DFT results

We ran RPBE ΔSCF on r²SCAN+rVV10 geometries on a surface Mo atom (bonded to 10 Mo, and to O of the adsorbate; 0.1 Å above the adsorbate-free surface's top heavy atom; one of 4 alike) beside intact adsorbed Ti(OiPr)4 on pristine Mo(110) (at a coverage of 0.65/nm²) (remark: its lab check passed, but had no case like this) and found that its Mo 3d5/2 core-level binding energy relative to E$_{F}$ (calibrated against one experimental peak) is 227.77 eV and its Mo 3d5/2 binding energy shift relative to the substrate peak is -0.13 eV.